Simulation summary

Compound & Case & Method & Remark & P 2p3/2 binding energy (referenced to the Fermi level, calibrated to one measured line) [eV] \\
\hline
clean CoSi$_2$(111) surface with Si–Co–Si trilayer termination & P atom (bonded to 3 Si and Co of the surface) of reacted PCl3 (split into P (on Co and Si), 2 × Cl (on Si) and Cl (on Co and Si)), coverage 0.91 per nm² & RPBE ΔSCF on r2SCAN+rVV10 geometries & its lab check passed, but had no case like this; other products may be lower & 129.32 \\